Relaxed structures from a DFT study of As on O's site in Zn2SnO4 (P4122)

They can include metastable forms and reference structures, such as a clean host or a free molecule. Learned potentials proposed many of the starting structures, and made any amorphous part.

A periodic cell (AsO63Sn16Zn32, charge +2, atomic moments summing to 0.7 μB), relaxed in r2SCAN with forces of up to 0.27 eV/Å left:
112
Lattice="6.133 6.133 -8.6148 6.133 -6.133 -8.6148 -6.133 6.133 -8.6148" pbc="T T T"
Zn 4.771 6.144 -23.68
O 6.075 4.569 -23.641
O 4.568 3.195 -21.622
O 4.596 6.077 -21.565
O 7.717 3.178 -21.461
Sn 3.105 4.704 -21.489
Zn 6.141 4.741 -21.544
Zn 4.535 7.7 -20.496
Sn 7.569 3.037 -19.396
O 6.197 4.548 -19.438
O 2.919 4.564 -19.447
O 6.199 1.539 -19.331
O 2.927 1.583 -19.313
O 9.065 1.551 -19.315
O 2.919 7.721 -19.31
Zn 4.564 4.484 -18.34
O 1.56 0.065 -17.298
O 7.697 0.157 -17.255
Sn 9.23 1.48 -17.251
O 1.576 2.921 -17.331
O 7.721 2.94 -17.333
O 1.577 6.204 -17.273
O 1.572 9.071 -17.32
O 4.568 0.071 -17.169
O 10.688 0.063 -17.177
Sn 3.06 1.431 -17.246
Zn 6.117 1.43 -17.235
O 4.465 6.11 -17.16
Zn 0.027 7.516 -17.221
Sn 3.051 7.598 -17.249
O 4.559 2.915 -17.132
Zn 1.532 4.559 -16.18
Zn 1.528 10.725 -16.176
Zn 7.686 4.505 -16.117
Zn 7.663 -0.907 -15.675
O 3.204 1.582 -15.17
O 9.331 1.586 -15.164
O 3.31 7.692 -15.166
O -0.065 1.566 -15.136
O 6.08 1.594 -15.11
Sn -1.432 3.071 -15.069
Sn 4.691 3.077 -15.064
Zn 4.546 6.045 -15.094
O -0.011 7.708 -15.134
Sn -1.41 9.198 -15.077
Zn 4.648 0.081 -15.027
O 3.157 4.522 -14.977
O -0.05 4.562 -15.008
O 6.021 4.64 -15.046
Zn -1.307 6.133 -15.034
O 9.393 -1.508 -14.93
O 5.957 -1.412 -14.884
Zn 1.554 1.513 -14.039
Zn 7.703 1.611 -13.973
Zn 1.582 7.667 -13.976
O -1.573 3.213 -12.999
O 4.554 3.208 -12.995
O -1.56 6.071 -12.954
O 4.553 6.072 -13.017
Sn 3.067 -1.478 -12.941
Zn 6.102 -1.33 -12.862
O 1.575 -0.09 -12.895
O 4.512 -0.052 -12.932
O 7.722 -0.056 -12.905
O 1.57 3.17 -12.884
Sn -3.062 4.703 -12.921
Sn 3.064 4.668 -12.896
Zn 0 4.767 -12.925
Zn 6.129 4.771 -12.932
O 7.732 -2.915 -12.846
O 7.697 3.238 -12.841
O 1.583 6.049 -12.848
Zn 4.571 7.676 -11.855
Zn 4.581 1.565 -11.839
Zn -1.547 7.693 -11.837
O 2.949 -1.62 -10.878
Sn 1.393 2.98 -10.888
O -3.22 4.569 -10.856
Sn 7.562 -3.073 -10.779
O 6.204 -1.561 -10.837
Zn 1.457 -0.071 -10.844
Zn 7.514 0.009 -10.763
Sn 7.547 3.084 -10.776
O 0.068 4.516 -10.817
O 2.882 4.482 -10.81
O 6.167 4.575 -10.831
O 6.185 -4.567 -10.73
O 0.047 1.478 -10.746
O 2.906 1.545 -10.681
O 6.191 1.567 -10.709
Zn 1.375 6.099 -10.732
Zn 4.589 -1.613 -9.722
Zn -1.573 4.611 -9.704
Zn 4.571 4.574 -9.67
Zn -0.073 0.951 -8.82
O 1.607 -0.06 -8.711
Zn 6.132 -4.764 -8.617
O 4.648 -0.015 -8.565
Sn 3.149 1.278 -8.63
O -1.583 2.934 -8.56
O 4.581 -3.202 -8.527
O 4.528 2.901 -8.529
As 1.305 3.068 -8.048
O 0.325 1.958 -6.878
O 3.293 1.513 -6.518
Sn -1.45 3.149 -6.514
O 3.204 -1.578 -6.373
O -2.973 4.551 -6.396
Zn 1.732 1.568 -5.289
O -1.563 3.155 -4.454
O 1.559 -0.053 -4.272
Zn 1.36 -0.001 -2.153

A periodic cell (AsO63Sn16Zn32, charge +5), relaxed in r2SCAN with forces of up to 0.19 eV/Å left:
112
Lattice="6.133 6.133 -8.6148 6.133 -6.133 -8.6148 -6.133 6.133 -8.6148" pbc="T T T"
Zn 4.809 6.078 -23.683
O 4.577 3.153 -21.62
Zn 6.164 4.729 -21.56
O 7.76 3.173 -21.478
O 4.6 6.059 -21.548
Sn 3.144 4.652 -21.45
Zn 4.518 7.679 -20.465
Sn 7.578 3.032 -19.421
O 6.199 4.515 -19.445
O 2.897 4.57 -19.435
O 2.937 1.571 -19.318
O 2.887 7.68 -19.317
Zn 4.571 4.521 -18.316
Sn 3.041 1.426 -17.253
Sn 9.262 1.448 -17.282
Zn 6.069 1.456 -17.292
O 7.71 2.837 -17.339
O 1.568 2.891 -17.326
O 1.56 6.167 -17.253
O 1.575 9.033 -17.296
O 10.663 0.021 -17.181
O 4.566 0.079 -17.175
Zn 0.003 1.344 -17.23
O 4.564 2.899 -17.155
O 4.535 6.125 -17.19
Zn 0.033 7.488 -17.21
Sn 3.046 7.516 -17.239
O 7.697 -0.112 -17.069
Zn 1.573 4.527 -16.194
Zn 1.55 10.684 -16.16
Zn 7.706 4.53 -16.147
O 9.227 1.527 -15.186
O 3.203 1.566 -15.174
O -0.099 7.672 -15.154
O 3.215 7.672 -15.164
Zn 4.632 0.028 -15.096
O -0.106 1.522 -15.14
O 6.093 1.5 -15.146
Sn -1.466 3.022 -15.067
Sn 4.699 3.051 -15.09
O -0.09 4.517 -15.141
Zn -1.378 6.099 -15.091
Zn 4.77 6.098 -15.107
Sn -1.458 9.182 -15.088
Zn 7.836 -0.303 -15.05
O 3.221 4.537 -15.03
O 6.094 4.529 -15.03
O -0.042 10.646 -15.018
O 9.386 -1.54 -14.918
Zn 1.54 1.474 -14.096
Zn 1.535 7.701 -14.067
Zn 7.611 1.846 -13.928
Zn 0.057 4.764 -13.198
O 4.666 -2.899 -13.067
O 7.685 -0.099 -13.106
O 4.617 -0.098 -13.031
O -1.535 3.22 -12.98
O 1.51 3.233 -12.981
O 4.535 3.173 -13.019
Sn 3.116 4.704 -12.993
O 4.588 6.082 -13.015
O 7.689 -2.886 -12.852
Sn 3.089 -1.459 -12.937
O 1.607 -0.062 -12.858
Sn -3.032 4.74 -12.892
Zn 6.165 4.803 -12.929
O -1.474 6.029 -12.948
O 1.563 6.03 -12.942
O 7.705 3.307 -12.783
Zn 6.115 -1.394 -12.749
Zn 4.644 1.534 -11.893
Zn -1.556 7.662 -11.846
Sn 1.463 2.941 -11.028
Zn 1.426 6.164 -10.969
O 2.956 -1.625 -10.865
O 2.825 4.519 -10.904
Sn 7.568 -3.106 -10.775
O 6.224 -1.572 -10.78
Zn 1.378 -0.085 -10.78
O -3.227 4.552 -10.836
O 6.16 4.555 -10.83
O 6.172 -4.575 -10.71
Zn 7.527 -0.031 -10.677
O 6.202 1.525 -10.724
O 0.079 1.567 -10.674
O 2.924 1.591 -10.65
Sn 7.537 3.066 -10.734
O 0.106 7.608 -10.721
O 2.916 7.622 -10.711
O 0.244 4.443 -10.068
Zn 4.601 -1.63 -9.691
Zn 4.569 4.555 -9.709
Zn -1.8 4.563 -9.555
O 1.578 0.07 -8.695
Zn -0.07 1.202 -8.656
O -4.568 6.163 -8.669
O 4.638 -0.021 -8.576
Sn 3.174 1.289 -8.63
O -1.586 2.855 -8.553
O 4.445 2.918 -8.553
O 4.554 -3.232 -8.522
As 1.117 4.28 -8.455
O 0.065 4.522 -7.024
O -0.01 1.586 -6.621
O 3.169 1.568 -6.595
Sn -1.447 3.002 -6.493
O 3.203 -1.606 -6.359
O -2.852 4.542 -6.406
Zn 1.556 1.577 -5.386
O 1.601 -0.024 -4.248
Zn -1.519 1.548 -3.266
Zn 1.345 -0.01 -2.154

A periodic cell (AsO63Sn16Zn32, charge +4, atomic moments summing to 0.7 μB), relaxed in r2SCAN with forces of up to 0.14 eV/Å left:
112
Lattice="6.133 6.133 -8.6148 6.133 -6.133 -8.6148 -6.133 6.133 -8.6148" pbc="T T T"
Zn 4.807 6.092 -23.681
O 4.565 3.151 -21.631
Zn 6.16 4.714 -21.577
O 4.6 6.059 -21.558
O 7.757 3.149 -21.493
Sn 3.146 4.657 -21.455
Zn 4.541 7.681 -20.469
O 6.184 4.489 -19.472
Sn 7.576 3.019 -19.435
O 2.895 4.572 -19.437
O 2.936 1.583 -19.312
O 2.899 7.68 -19.316
Zn 4.578 4.527 -18.316
O 1.56 0.038 -17.28
Zn 6.071 1.464 -17.288
Sn 9.254 1.466 -17.27
O 1.564 2.901 -17.319
O 7.706 2.855 -17.35
O 1.547 6.172 -17.254
O 1.575 9.031 -17.296
O 10.665 0.042 -17.173
O 4.556 0.091 -17.175
Zn 0 1.355 -17.226
Sn 3.034 1.435 -17.243
O 4.532 6.122 -17.181
Sn 3.046 7.515 -17.235
O 4.557 2.906 -17.145
O 7.672 0.007 -17.045
Zn 1.568 4.537 -16.181
Zn 7.702 4.532 -16.154
Zn 1.544 10.681 -16.164
O 3.195 1.571 -15.164
O 9.239 1.554 -15.169
O -0.102 7.674 -15.156
O 3.216 7.664 -15.165
Zn 4.63 0.019 -15.111
O -0.1 1.543 -15.133
O 6.092 1.511 -15.126
Sn -1.469 3.039 -15.067
Sn 4.696 3.053 -15.078
O -0.094 4.536 -15.127
Zn -1.408 6.117 -15.12
Zn 4.766 6.096 -15.099
Sn -1.468 9.181 -15.104
Zn 7.796 -0.294 -15.032
O 3.205 4.526 -15.006
O 6.092 4.529 -15.021
O -0.054 10.649 -15.031
O 9.376 -1.519 -14.918
Zn 1.533 1.498 -14.054
Zn 1.53 7.673 -14.073
Zn 7.627 1.863 -13.923
Zn 0.051 4.737 -13.166
O 4.665 -2.922 -13.081
O 4.632 -0.134 -13.068
O 7.687 -0.091 -13.088
Sn 3.088 -1.481 -12.959
O -1.545 3.224 -12.982
O 4.55 3.171 -13.014
Sn 3.103 4.677 -12.957
O 4.575 6.069 -13.006
O 1.6 -0.099 -12.899
O 1.505 3.223 -12.891
Sn -3.026 4.75 -12.893
Zn 6.161 4.804 -12.924
O -1.47 6.035 -12.95
O 1.559 6.016 -12.927
O 7.685 -2.882 -12.847
Zn 6.115 -1.419 -12.752
O 7.712 3.32 -12.774
Zn 4.668 1.498 -11.922
Zn -1.555 7.666 -11.85
O 2.96 -1.658 -10.895
Sn 1.536 2.873 -10.921
O 2.865 4.532 -10.871
Zn 1.421 6.143 -10.949
Sn 7.561 -3.099 -10.767
O 6.216 -1.567 -10.774
Zn 1.381 -0.114 -10.809
O 3.004 1.44 -10.79
O -3.207 4.558 -10.831
O 6.18 4.566 -10.824
O 6.171 -4.571 -10.709
Zn 7.527 -0.024 -10.684
O 0.065 1.515 -10.72
O 6.224 1.529 -10.743
Sn 7.552 3.07 -10.727
O 0.101 7.602 -10.724
O 2.915 7.617 -10.706
O 0.278 4.468 -10.02
Zn 4.575 -1.586 -9.684
Zn 4.586 4.569 -9.701
Zn -1.755 4.563 -9.559
O 1.562 -0.011 -8.729
Zn -0.047 1.193 -8.681
Sn 3.087 1.351 -8.678
O 4.574 0.027 -8.584
Zn 6.127 1.358 -8.614
O -1.583 2.846 -8.567
O 4.482 2.928 -8.564
O 4.553 -3.212 -8.523
As 1.182 4.334 -8.423
O 0.049 4.534 -7.007
O -0.007 1.572 -6.623
O 3.163 1.58 -6.6
Sn -1.439 2.996 -6.514
O 3.195 -1.598 -6.354
O -2.858 4.524 -6.425
Zn 1.563 1.577 -5.394
O 1.601 -0.017 -4.241
Zn -1.527 1.538 -3.262
Zn 1.354 -0.001 -2.149

A periodic cell (AsO63Sn16Zn32, charge +7), relaxed in r2SCAN with forces of up to 0.20 eV/Å left:
112
Lattice="6.133 6.133 -8.6148 6.133 -6.133 -8.6148 -6.133 6.133 -8.6148" pbc="T T T"
Zn 4.8 6.11 -23.698
O 4.462 6.003 -21.691
Zn 6.115 4.736 -21.583
O 7.711 3.19 -21.509
Sn 3.065 4.55 -21.427
Zn 4.495 7.677 -20.546
Sn 7.556 3.069 -19.452
O 6.165 4.544 -19.479
O 2.921 4.447 -19.412
O 2.938 1.497 -19.299
O 9.06 1.547 -19.32
O 2.927 7.661 -19.335
Zn 4.559 4.536 -18.302
O 7.682 2.878 -17.353
Zn 6.054 1.426 -17.328
Sn 9.228 1.436 -17.279
O 1.55 2.835 -17.294
O 1.576 6.138 -17.302
Zn 0.035 7.431 -17.266
Sn 3.06 7.493 -17.263
O 1.605 9.016 -17.34
Zn 0.002 1.302 -17.226
Sn 3.035 1.396 -17.236
O 4.556 2.869 -17.17
O 4.608 6.169 -17.212
O 4.589 0.045 -17.131
O 10.623 0.005 -17.126
Zn 1.553 4.517 -16.238
Zn 1.517 10.625 -16.16
O 3.208 1.548 -15.159
O 6.145 1.59 -15.179
O 9.148 1.6 -15.198
O -0.104 4.544 -15.159
O -0.043 7.643 -15.201
O 3.217 7.647 -15.192
Zn 4.646 0.01 -15.077
O -0.117 1.538 -15.141
Sn -1.453 3.051 -15.112
Sn 4.635 3.061 -15.123
O 6.162 4.468 -15.143
O 3.223 4.564 -15.08
Zn -1.374 6.116 -15.128
Zn 4.813 6.108 -15.146
Sn -1.398 9.105 -15.126
O -0.122 10.656 -15.043
Zn 7.621 3.097 -14.799
Zn 7.623 0.819 -14.176
Zn 1.526 1.519 -14.081
Zn 1.567 7.712 -14.1
Zn 0.055 4.75 -13.201
O 4.623 -0.121 -13.062
O 4.547 3.216 -13.056
O -1.612 9.275 -13.09
O 4.595 -2.936 -13.041
O -1.536 3.234 -13.035
Sn 3.088 4.731 -13.045
O -1.492 6.031 -13.002
O 1.545 6.052 -12.982
O 4.585 6.078 -13.047
Sn 3.054 -1.442 -12.949
O 1.552 -0.056 -12.897
O 7.728 3.23 -12.855
O 1.531 3.259 -12.946
Sn -3.026 4.728 -12.877
Zn 6.119 4.794 -12.859
O 7.692 -3.021 -12.827
O 7.641 -0.305 -12.766
Zn 6.056 -1.537 -12.73
Zn 4.68 1.525 -11.949
Zn -1.578 7.631 -11.843
Sn 1.592 2.965 -10.954
Zn 1.536 6.26 -11.023
O 2.91 -1.591 -10.879
Zn 1.329 -0.017 -10.867
O 2.76 4.627 -10.909
O 0.056 1.739 -10.77
Sn 7.539 2.988 -10.799
O -3.248 4.511 -10.844
O 6.163 4.503 -10.834
O 6.165 -4.656 -10.683
Sn 7.55 -3.172 -10.741
O 6.193 -1.664 -10.745
Zn 7.506 -0.093 -10.706
O 6.191 1.488 -10.731
O 3.017 1.6 -10.726
O 0.118 7.589 -10.741
Zn 4.564 -1.617 -9.699
Zn 4.612 4.575 -9.694
Zn -2.087 4.559 -9.346
O 1.531 0.249 -8.85
Zn -0.081 1.424 -8.71
Sn 3.17 1.397 -8.679
O 1.571 3.182 -8.718
O -4.55 6.108 -8.652
O 4.564 -0.01 -8.574
O 4.518 2.944 -8.563
O 1.546 5.977 -8.563
O 4.526 -3.251 -8.536
O -1.573 2.901 -8.532
Zn 1.529 -1.356 -7.892
As 1.551 4.53 -7.629
O 0.131 4.532 -6.675
O -0.016 1.569 -6.597
O 3.195 1.554 -6.617
O 2.899 4.499 -6.552
Sn -1.462 2.964 -6.461
O 3.06 -1.687 -6.407
O -2.862 4.515 -6.416
Zn 1.561 1.495 -5.397
O 1.578 -0.085 -4.255
Zn -1.503 1.531 -3.26
Zn 1.351 -0.061 -2.142

A periodic cell (AsO63Sn16Zn32, charge +5), relaxed in r2SCAN with forces of up to 0.20 eV/Å left:
112
Lattice="6.133 6.133 -8.6148 6.133 -6.133 -8.6148 -6.133 6.133 -8.6148" pbc="T T T"
Zn 4.715 6.034 -23.815
O 6.059 4.577 -23.572
O 4.556 3.207 -21.601
Zn 6.169 4.483 -21.527
O 4.61 6.194 -21.519
O 7.75 3.217 -21.435
Zn 3.184 7.666 -21.035
O 2.936 4.581 -19.487
O 6.245 4.618 -19.458
Sn 7.595 3.06 -19.352
O 2.914 1.585 -19.341
O 6.214 1.575 -19.349
O 9.091 1.599 -19.304
O 2.789 7.704 -19.188
Zn 4.589 4.621 -18.318
O 1.534 0.102 -17.251
Zn 6.116 1.339 -17.295
Sn 3.081 1.436 -17.289
Sn 9.214 1.425 -17.257
O 1.543 2.902 -17.304
O 7.774 2.944 -17.297
O 4.558 0.042 -17.233
O 10.756 0.088 -17.168
O 4.554 2.954 -17.208
O 1.58 6.191 -17.205
O 4.633 6.249 -17.207
Zn 0.014 7.483 -17.164
Sn 3.081 7.576 -17.166
O 1.565 9.077 -17.226
Zn 1.57 4.555 -16.141
O 9.409 1.529 -15.165
O 3.315 1.579 -15.236
O 6.043 1.571 -15.25
Sn 4.738 3.125 -15.152
Zn 4.746 -0.006 -15.132
Sn -1.45 3.092 -15.092
Zn 4.768 6.163 -15.063
O -0.061 7.683 -15.08
O 3.239 7.732 -15.121
Sn -1.426 9.172 -15.077
O 9.361 -1.56 -14.966
O 3.197 -1.536 -14.965
O 6.087 -1.519 -14.973
O -0.036 4.502 -14.951
O 3.22 4.561 -15.005
O 6.11 4.595 -15.007
Zn -1.363 6.122 -15.026
O -0.041 1.528 -14.457
Zn 7.59 1.568 -14.223
Zn 1.591 7.684 -14.006
Zn 2.01 1.647 -13.938
O 4.567 -2.878 -12.993
O 4.516 -0.003 -12.978
O -1.639 2.984 -12.998
O 4.575 3.21 -13.049
O 4.602 6.11 -12.998
Sn 9.162 -1.526 -12.921
Sn 3.085 -1.432 -12.91
Zn 6.114 -1.33 -12.899
O 7.876 0.062 -12.887
Sn -3.072 4.682 -12.88
Sn 3.133 4.749 -12.946
Zn 0.066 4.794 -12.911
Zn 6.128 4.782 -12.924
O -1.539 5.998 -12.936
O 1.602 6.078 -12.853
O 7.667 -2.906 -12.84
O 1.426 0.059 -12.785
O 7.83 3.052 -12.788
O 1.668 3.204 -12.766
As -0.259 1.312 -12.674
Zn 4.619 1.602 -11.855
Zn -1.558 7.642 -11.828
O 6.19 4.61 -10.85
O 6.211 -4.551 -10.796
Sn 7.567 -3.047 -10.764
O 2.97 -1.571 -10.843
O 6.204 -1.53 -10.842
O -3.22 4.53 -10.829
O 0.084 4.464 -10.845
O 3.039 4.647 -10.847
Zn 1.409 6.18 -10.801
O 2.84 1.556 -10.659
Sn 7.491 3.106 -10.655
Sn 1.637 3.222 -10.691
Zn 1.571 -0.129 -10.63
Zn 7.466 -0.001 -10.642
O 6.138 1.582 -10.648
Zn 4.626 -1.552 -9.669
Zn -1.562 4.533 -9.694
Zn 4.646 4.592 -9.662
Zn 6.13 -4.758 -8.809
O 1.545 0.088 -8.652
O 1.53 2.893 -8.685
O 1.596 6.172 -8.697
Sn 3.09 1.419 -8.557
O 4.661 -3.263 -8.502
O 4.56 0.031 -8.508
O -1.516 2.907 -8.521
O 4.524 2.942 -8.519
Zn 0.041 1.396 -8.408
Zn 1.572 -1.562 -7.513
Zn -4.57 4.614 -7.517
Zn 1.54 4.607 -7.504
O 3.206 1.578 -6.504
O -0.047 1.599 -6.431
Sn -1.42 3.098 -6.438
O 3.212 -1.604 -6.334
Zn 1.562 1.539 -5.326
O 1.576 -0.1 -4.254
Zn -1.548 1.589 -3.275
Zn 1.412 0.017 -2.179

A periodic cell (AsO63Sn16Zn32, charge +5), relaxed in r2SCAN with forces of up to 0.20 eV/Å left:
112
Lattice="6.133 6.133 -8.6148 6.133 -6.133 -8.6148 -6.133 6.133 -8.6148" pbc="T T T"
Zn 4.707 6.037 -23.825
O 6.054 4.574 -23.584
O 4.543 3.196 -21.615
Zn 6.16 4.425 -21.544
O 4.622 6.167 -21.531
O 7.758 3.214 -21.443
Zn 3.251 7.704 -21.05
O 2.939 4.577 -19.498
O 6.25 4.616 -19.476
O 2.909 1.589 -19.353
O 6.209 1.579 -19.356
Sn 7.597 3.052 -19.355
O 9.092 1.599 -19.308
O 2.793 7.71 -19.213
Zn 4.589 4.621 -18.328
O 1.528 0.11 -17.253
Zn 6.117 1.342 -17.298
Sn 3.082 1.437 -17.308
Sn 9.208 1.429 -17.258
O 1.545 2.906 -17.308
O 7.769 2.95 -17.302
O 4.558 0.044 -17.241
O 10.751 0.092 -17.176
O 4.557 2.955 -17.215
O 1.577 6.194 -17.228
O 4.629 6.252 -17.219
Zn 0.012 7.484 -17.182
Sn 3.075 7.578 -17.188
O 1.561 9.077 -17.243
Zn 1.561 4.567 -16.154
O 3.319 1.576 -15.252
O 9.403 1.533 -15.163
O 6.043 1.572 -15.25
Sn 4.738 3.129 -15.157
Zn 4.739 -0.004 -15.14
Sn -1.467 3.105 -15.082
Zn 4.761 6.166 -15.072
O -0.069 7.691 -15.1
O 3.231 7.732 -15.138
Sn -1.439 9.175 -15.093
O 9.352 -1.555 -14.978
O 3.188 -1.536 -14.973
O 6.08 -1.516 -14.982
O -0.038 4.504 -14.965
O 3.208 4.555 -15.016
O 6.101 4.603 -15.015
Zn -1.364 6.125 -15.033
O -0.051 1.527 -14.454
Zn 7.58 1.574 -14.198
Zn 1.958 1.756 -14.036
Zn 1.579 7.675 -14.024
O 4.565 3.212 -13.057
O 4.571 -2.885 -13.002
O 4.507 -0.005 -12.984
O -1.675 3.075 -13.014
Sn 3.126 4.757 -12.957
O 4.597 6.112 -13.008
Sn 9.163 -1.521 -12.932
Sn 3.098 -1.444 -12.923
Zn 6.117 -1.33 -12.911
O 7.888 0.073 -12.881
Sn -3.079 4.697 -12.891
Zn 0.043 4.776 -12.912
Zn 6.125 4.781 -12.928
O -1.543 6.016 -12.949
O 1.588 6.077 -12.864
O 7.663 -2.899 -12.847
O 1.374 0.084 -12.813
O 7.81 3.065 -12.796
O 1.655 3.219 -12.774
As -0.179 1.202 -12.668
Zn 4.607 1.605 -11.865
Zn -1.562 7.643 -11.838
O 2.964 -1.565 -10.86
O 6.202 -1.523 -10.853
O 3.028 4.645 -10.859
O 6.181 4.614 -10.854
O 6.207 -4.544 -10.798
Sn 7.564 -3.041 -10.768
O -3.232 4.544 -10.833
O 0.079 4.472 -10.843
Zn 1.395 6.179 -10.811
Zn 7.467 0.014 -10.673
O 2.822 1.549 -10.675
O 6.132 1.588 -10.661
Sn 7.489 3.11 -10.673
Sn 1.623 3.221 -10.7
Zn 1.569 -0.135 -10.62
Zn 4.629 -1.551 -9.673
Zn -1.57 4.533 -9.703
Zn 4.633 4.596 -9.675
Zn 6.125 -4.749 -8.81
O 1.536 0.088 -8.655
O 1.523 2.896 -8.695
O 1.592 6.178 -8.706
Sn 3.08 1.418 -8.569
O 4.654 -3.259 -8.499
O 4.555 0.037 -8.523
O -1.521 2.907 -8.528
O 4.511 2.944 -8.534
Zn 0.036 1.399 -8.417
Zn 1.566 -1.558 -7.514
Zn -4.576 4.612 -7.535
Zn 1.532 4.615 -7.516
O 3.195 1.584 -6.518
O 3.201 -1.577 -6.357
O -0.052 1.601 -6.44
Sn -1.426 3.097 -6.447
Zn 1.557 1.545 -5.332
O 1.565 -0.09 -4.259
Zn -1.55 1.585 -3.28
Zn 1.404 0.019 -2.186

A periodic cell (AsO63Sn16Zn32, charge +3), relaxed in r2SCAN with forces of up to 0.18 eV/Å left:
112
Lattice="6.133 6.133 -8.6148 6.133 -6.133 -8.6148 -6.133 6.133 -8.6148" pbc="T T T"
Zn 4.783 6.125 -23.849
O 6.092 4.602 -23.685
Zn 6.319 4.641 -21.725
O 4.649 3.27 -21.615
Sn 3.115 4.656 -21.517
O 7.75 3.22 -21.438
O 4.712 6.164 -21.375
Zn 3.45 7.811 -21.116
As 5.348 6.469 -19.631
O 2.927 4.563 -19.458
O 6.13 4.765 -19.463
Sn 7.613 3.073 -19.388
O 2.931 1.609 -19.306
O 6.196 1.642 -19.338
O 9.057 1.587 -19.304
O 2.859 7.752 -19.248
Zn 4.359 4.548 -18.102
O 1.542 0.071 -17.297
O 7.687 0.087 -17.284
Zn 6.101 1.386 -17.273
O 1.582 2.947 -17.311
O 7.704 2.978 -17.335
O 1.604 9.08 -17.268
O 4.552 0.053 -17.203
O 10.681 0.081 -17.244
Sn 3.046 1.421 -17.232
Sn 9.189 1.458 -17.242
O 1.617 6.198 -17.25
Zn 0.037 7.506 -17.19
Sn 3.093 7.594 -17.183
O 4.54 2.917 -17.129
O 4.624 6.216 -17.065
Zn 1.557 4.576 -16.126
O 3.195 1.573 -15.165
O 6.018 1.562 -15.195
Zn 4.739 -0.01 -15.118
O -0.088 1.56 -15.142
O 9.353 1.575 -15.142
Sn -1.421 3.107 -15.108
Sn 4.673 3.075 -15.056
Zn -1.366 6.155 -15.055
O -0.036 7.72 -15.109
O 3.233 7.741 -15.122
Sn -1.402 9.21 -15.09
O 3.245 -1.573 -14.999
O 6.123 -1.548 -14.996
O 9.416 -1.5 -14.957
O -0.054 4.59 -15.009
O 3.198 4.562 -14.969
O 6.076 4.558 -14.995
Zn 4.723 6.142 -14.974
Zn 7.582 1.56 -14.156
Zn 1.545 1.56 -14.031
Zn 1.584 7.655 -13.98
O 4.594 -2.918 -12.989
O 4.638 -0.041 -12.98
O -1.609 3.217 -13.044
O 4.568 3.22 -12.996
O -1.567 6.098 -12.969
Sn 3.159 -1.43 -12.935
Zn 6.202 -1.334 -12.927
O 1.631 -0.079 -12.862
O 7.919 0.062 -12.853
O 1.56 3.177 -12.851
Sn 3.042 4.684 -12.894
Zn -0.009 4.761 -12.917
Zn 6.097 4.794 -12.914
O 4.525 6.071 -12.93
O 7.741 -2.888 -12.834
O 7.856 3.07 -12.804
O 1.549 6.066 -12.833
Zn 4.648 1.588 -11.863
Zn -1.559 7.697 -11.833
O -3.23 4.574 -10.852
O 6.165 4.589 -10.853
Sn 7.555 -3.058 -10.76
O 2.969 -1.58 -10.849
O 6.215 -1.528 -10.848
Zn 1.789 0.041 -10.782
Sn 1.376 2.983 -10.791
O 0.03 4.511 -10.827
O 2.856 4.5 -10.835
Zn 1.367 6.106 -10.751
O 6.196 -4.55 -10.725
Zn 7.501 0.018 -10.708
O 3.023 1.616 -10.666
O 6.195 1.578 -10.668
Sn 7.523 3.114 -10.706
Zn 4.635 -1.533 -9.663
Zn -1.584 4.558 -9.696
Zn 4.531 4.581 -9.736
O 1.596 0.094 -8.715
O 1.547 2.897 -8.688
Zn 6.126 -4.73 -8.645
Sn 3.118 1.478 -8.585
O 4.549 -3.19 -8.544
O 4.586 0.08 -8.537
O -1.485 2.88 -8.526
O 4.567 2.971 -8.524
Zn 0.108 1.383 -8.355
Zn -4.523 4.603 -7.563
Zn 1.578 4.603 -7.552
Zn 1.555 -1.532 -7.526
O 3.216 1.628 -6.52
O 3.199 -1.546 -6.387
O -0.042 1.56 -6.391
Sn -1.391 3.079 -6.438
Zn 1.601 1.566 -5.325
Sn 3.062 -1.395 -4.313
O 1.544 -0.072 -4.248
Zn -1.559 1.561 -3.218
Zn 1.38 0.021 -2.155
